Simulation summary

Calculations on Ho-doped tetragonal (P42/nmc) ZrO2 with Ho on 12.5% of cation sites and compensating vacancies on 3.12% of O sites (zero external stress, random alloy modelled by one Zr28Ho4O62 SQS) with r²SCAN+rVV10 yield an average QTAIM atomic charge of Ho of 2.23 e, an average QTAIM atomic charge of Zr of 2.69 e and an average QTAIM atomic charge of O of -1.36 e.
With PBE0-D3(BJ) on r²SCAN+rVV10 geometries, we obtain for the reaction As-Se + HF → As-F + H-Se of one molecule with one As-Se bond in vitreous As2Se3 (one typical bond, r = 2.41 Å, θ(As–Se–As) = 94°, nearest neighbors of attacked As: 3 Se, of leaving Se: 2 As) (remark: a learned potential made the glass) a theoretical band gap at Γ of the host cell before the molecule is added of 2.62 eV, a theoretical reactant-state energy gap of the cell at the Gamma point (molecule alongside) of 2.60 eV and a theoretical Eg (supercell, Γ, product state) of 2.60 eV.